First-principles data

CuZn3 (P63/mmc) / PBEsol / ratio of the highest to the lowest resistivity by direction: 1.05 / phonon-limited resistivity at 300 K along the best direction: 3.49 μΩ cm / resistivity at 300 K of a square wire 8 nm wide: 11.3 μΩ cm / Drude lifetime of the electrons at 300 K: 16.1 fs / plasma energy in PBEsol: 9.20 eV / phonon-limited resistivity at 77 K by Ziman's formula: 0.60 μΩ cm
cubic perovskite cesium lead bromide / r2SCAN / electronic permittivity by r2SCAN: 4.28